Simulation summary

- reconstructed SrO-terminated tetragonal SrTiO3(001) after hydroxylation, with bridging OH on two Sr and lattice OH, in which 6.6 OH per nm² have been replaced by Br, A = 1.21 nm² per surface cell: r2SCAN+rVV10 (remark: a rebuilt layer, which a real surface needn't reach) initial mean Bader charge of surface Ti later bonded to 1 added Br 2.33 e, mean net atomic charge (Bader) after modification, surface Ti with 1 added Br neighbors 2.27 e, initial mean bond distance to back-bonded O neighbours, intact bonds, for surface Ti that takes up 1 added Br 1.930 Å, final mean length of surviving Ti–O back bonds at surface Ti coordinated by 1 added Br 1.931 Å
- H-terminated 2×1 diamond(100) surface (one H per dimer atom) carrying 3.0 adsorbed HCl per nm², A = 1.01 nm² per surface cell: r2SCAN+rVV10 (remark: a rebuilt layer, which a real surface needn't reach) initial mean Bader charge of surface C later bonded to 1 added Cl 0.01 e, mean net atomic charge (Bader) after modification, surface C with 1 added Cl neighbors 0.08 e, initial mean bond distance to back-bonded C neighbours, intact bonds, for surface C that takes up 1 added Cl 1.566 Å, mean bond distance from surface C carrying 1 added Cl to its back-bonded C neighbors, intact bonds, after modification 1.572 Å
- initially bare α-Al2O3(1-102), after replacing 1.6 O per nm² by 2 Br each, 1.22 nm² cell: r2SCAN+rVV10 (remark: a rebuilt layer, which a real surface needn't reach) initial mean Bader charge of surface Al later bonded to 1 added Br 2.58 e, mean net atomic charge (Bader) after modification, surface Al with 1 added Br neighbors 2.55 e, initial mean bond distance to back-bonded O neighbours, intact bonds, for surface Al that takes up 1 added Br 1.871 Å, final mean length of surviving Al–O back bonds at surface Al coordinated by 1 added Br 1.882 Å